Computed values

When MgHgSe2 (P4/mmm) is calculated with WC (remark: doubtful: it includes the strain energy of another functional's geometry), the alloy formation enthalpy from the Fm-3m parent compounds MgSe and HgSe is 30.79 meV/atom.